## rhombohedral AuSc2Se (space group R-3m, #166)
r²SCAN results
color coordinate L*: 73
a*: 2
b* value: 13
CIELAB chroma: 13